Simulation summary

LAK on r2SCAN geometries predicts that a Zn atom (bonded to 4 O at 1.93 to 2.02 Å) (the higher in coupling of 2 such) in amorphous indium-zinc oxide (1:3 In:Zn) (pristine structure from quench run 1) (remark: such values missed their lab check; a learned potential made the glass) has a quadrupole coupling C_Q of ⁶⁷Zn of 17.4 MHz.
HSE06 on r2SCAN geometries gives a Zn atom (bonded to 4 O; 3.60 Å from the defect) at an O vacancy (charge 0; the missing O was bonded to 1 Ga and 2 Zn; nearest metals Zn at 1.8 Å, Zn at 2.4 Å, Ga at 3.5 Å, Zn at 3.6 Å and Zn at 3.6 Å) in non-crystalline InGaZnO₄ (remark: such values missed their lab check; a learned potential made the glass; it may ionize in a larger cell; includes a lasting rearrangement of the glass; the sign means little, as η is near 1) a quadrupole coupling C_Q of ⁶⁷Zn of -44.1 MHz.